Computed values

According to ωB97X-D3(BJ), gaseous NMe2⁺ (singlet, rearranged, cation of: dimethylaminyl radical) has a C-H distance (min.) of 1.086 Å and a C-N distance (min.) of 1.270 Å.